| Compound | Space group | System | Method | Remark | Result | experiment |
|---|---|---|---|---|---|---|
| LaRuSn | P4/nmm | - | DFT (r2SCAN) | - | density of states within about 0.2 eV of the Fermi level 0.947 states/eV per atom; Drude plasma energy (mean over directions) 2.707 eV; Drude plasma energy (in the basal plane) 2.668 eV; Drude plasma energy (along c) 2.783 eV; resistivity times mean free path, ρλ (mean over directions) 16.79 10⁻¹⁶ Ω m²; resistivity times mean free path, ρλ (in the basal plane) 16.32 10⁻¹⁶ Ω m² | - |
| Na4Be4AsP3 | I4mm | - | DFT (PBEsol) | - | calculated smallest direct gap 1.474 eV | - |
| MgCu2GeTe3Se | Cm | - | PET-OMat-S (machine-learned potential) | - | bulk modulus 47 GPa | - |
| Zn2Al2Se3Te2 | P-3m1 | - | PET-OMAD-S+D3(BJ) (machine-learned potential) | - | bulk modulus 46 GPa | - |
| InAlN2 | I-42d | -1% uniaxial strain along [001] | BEEF-vdW | - | calculated smallest direct gap 1.336 eV | Al0.5In0.5N (alloy, wurtzite, P63mc): optical gap 2.56 eV (film, sputtered on sapphire, degenerate n-type 10^20-10^21 cm-3, Burstein-Moss shifted) |
| two-layer pseudowollastonite (calcium metasilicate) | C2/c | -1% biaxial strain in the (001) plane | DFT (r2SCAN) | - | lowest optical phonon at the zone centre (negative if imaginary) 84.16 cm⁻¹; mean electronic relative permittivity 2.730; long-wavelength refractive index (mean over directions) 1.652 | unstrained CaSiO3 (pseudowollastonite, C2/c): refractive index 1.611 (at 589 nm) |
| SrCaAg2 | P4/mmm | - | HSEsol | - | density of states within about 0.2 eV of the Fermi level 0.683 states/eV per atom | - |
| MgNa2SnTe4 | I-4 | - | HISS+SOC | doubtful: it relaxed to a cell whose proportions differ from the given one's by over 8% | calculated smallest direct gap 2.413 eV; hole mass (harmonic mean over directions) 0.471 m_e | - |
| Fr2AgAsCl6 | Fm-3m | +2.4% biaxial strain in the (001) plane | r²SCAN+rVV10 | - | calculated smallest direct gap 2.554 eV | - |
| Cs2SrPb2Se4 | C2/m | -1.5% biaxial strain in the (001) plane | DFT-LDA | - | volume 33.1 Å³ per atom | - |
| Ti2MoNi | Fm-3m | - | DFT-LDA | - | volume 13.6 Å³ per atom | - |
| EuInAlGe2 | P3m1 | - | DFT (PBEsol) | - | calculated band gap 0.00 eV | - |
| RuZn2Al6 | P-62m | - | hybrid DFT (HSE06) | - | density of states within about 0.2 eV of the Fermi level 0.330 states/eV per atom | - |
| MnAgZnIn | P4mm | - | DFT (PBEsol) | doubtful: it relaxed to a cell whose proportions differ from the given one's by over 8% | elastic constant C12 56.30 GPa; elastic constant C13 82.21 GPa; elastic constant C33 119.1 GPa; elastic constant C44 48.07 GPa; largest spin moment on one atom 2.923 μB; Poisson's ratio (Hill average) 0.329 | - |
| Ta4Zr2C3 | P3m1 | - | PET-OMAD-S (machine-learned potential) | without LO-TO splitting | highest zone-center phonon 646 cm⁻¹ | - |
| NO2 (nitrogen dioxide) | Im-3 | at 1 GPa | rVV10 | - | lowest optical phonon at the zone centre (negative if imaginary) 67.86 cm⁻¹ | - |
| AlPGeS | P3m1 | - | rVV10 | - | volume 22.6 Å³ per atom | - |
| IrCuSn4 | P4/mmm | - | DFT-LDA | - | density of states within about 0.2 eV of the Fermi level 0.374 states/eV per atom | - |
| In3Al4P7 | R3m | - | DFT (r2SCAN) | - | volume 22.7 Å³ per atom | - |
| Ag4BC | P4/mmm | - | HISS | - | lowest optical phonon at the zone centre (negative if imaginary) -34.09 cm⁻¹ | - |
| Bi4O2S2TeSe | Cm | - | rVV10 | - | formation energy -0.67 eV per atom | - |
| Ir2In2B | Immm | at 3 GPa | DFT (r2SCAN) | - | lattice constant a 3.297 Å; lattice constant b 5.568 Å; lattice constant c 8.535 Å; density 13.25 g/cm³; mean distance to the nearest neighbour 2.394 Å; shortest distance from Ir to its first shell of neighbours 2.115 Å | - |
| Ir3Au | R-3m | +1% biaxial strain in the (0001) plane | r²SCAN+SOC | - | density of states within about 0.2 eV of the Fermi level 0.906 states/eV per atom; mean Fermi velocity 4.829 10⁵ m/s | - |
| CsRb2KH4 | P4/mmm | -3% biaxial strain in the (001) plane | PET-OMat-S (machine-learned potential) | - | lowest optical phonon at the zone centre (negative if imaginary) 39.10 cm⁻¹ | - |